Calculated properties

ScAlCO in R-3m (start: r²SCAN, carriers: electrons) was studied in G0W0 from r²SCAN, where its electron mass by G0W0, in the lightest direction equals 0.28 mₑ, its electron mass by G0W0, in the heaviest direction equals 42.46 mₑ, its assured density-of-states mass of the electrons by G0W0 equals 2.40 mₑ, its complexity factor of the electrons by G0W0 equals 13.4 and its assured complexity factor of the electrons by G0W0 equals 13.4.
Within DFT (r2SCAN), the (101) surface of Cu4Si5S8 in I-4m2 (remark: may be polar) is found to have a surface energy of 0.46 J/m2.